First-principles data

Within DFT (PBEsol), Cu3TaS3Te (R3m) (+2% uniaxial strain along [1-100], other dimensions held) is found to have a hole mass (harmonic mean over directions) of 0.595 m_e, an energy relative to the unstrained cell of 1.803 meV/atom and a uniaxial stress, positive in tension of 1.462 GPa.
C10H10F6IN2P (C2/m) was studied in DFT (LDA), where its hole mass (harmonic mean over directions) equals 1.645 m_e.
Within DFT (PBEsol), SrCu2O4 (I41/a) (+3.6% shear strain between [110] and [001]) (remark: doubtful: two programs disagree under PBEsol) is found to have a hole mass (harmonic mean over directions) of 5.002 m_e.
Within DFT (r2SCAN), LiLa2AuO2Te2 (P-4m2) (on the lattice of LiLa2AuO2Se2) is found to have a hole mass (harmonic mean over directions) of 0.379 m_e.
Within DFT (r2SCAN), CdHgZn3Se5 (Imm2) (+2% biaxial strain in the (001) plane) is found to have a hole mass (harmonic mean over directions) of 0.220 m_e, an energy relative to the unstrained cell of 3.320 meV/atom and a mean in-plane stress, positive in tension of 1.149 GPa.
Ruddlesden-Popper Sr2SnO4 (I4/mmm) (at 1.5 GPa) was studied in MVS, where its hole mass (harmonic mean over directions) equals 1.396 m_e.
Within DFT (PBEsol), corundum-type Mg4Ta2O9 (P-3c1) (at 12 GPa) (remark: doubtful) is found to have a hole mass (harmonic mean over directions) of 1.249 m_e.
Within WC, Rb4MoS4 (P-43m) (remark: doubtful: the gap is so narrow that the bands may be inverted) is found to have a hole mass (harmonic mean over directions) of 2.110 m_e.